Computed values

At the HSE level, Hg₂SiOF₆ (space group Fd3̄m) shows a theoretical bandgap energy of 2.92 eV. According to GGA-PBEsol, Co₄MoTaLi₂ (space group P4/mmm) has a volumetric mass density of 9.36 g/cm3, an E_hull (compound itself excluded from the hull) of 202 meV/atom and a total density of states (TDOS) at EF of 0.68 per eV per atom. At the r2SCAN+rVV10 level, In2Se3 (space group Cc) (no spin) shows an E_f of -0.67 eV per atom. When In2Se3 (phase not stated) is measured, the formation enthalpy is -82 kcal/mol (298 K). At the HSE level, MoTa₂S₈ (space group Pban) shows a theoretical bandgap energy of 1.06 eV. At the r2SCAN+rVV10 level, YBiSnO6 (space group P-31c) shows a theoretical minimum direct band gap of 2.44 eV. According to r2SCAN+rVV10, Cs₇Pb₇O₁₂B (space group R3) has a V/N of 25.7 Å³/atom. According to r2SCAN+rVV10, a Cs₁₀CrO₅N₁₅F(11̄1) slab (space group P1) (treated as non-magnetic) (remark: perhaps lowered by a distortion) has a γ_surf of 0.26 J/m². According to r²SCAN, SnIr₅NiScB (space group Imm2) has an incompressibility of 252 GPa.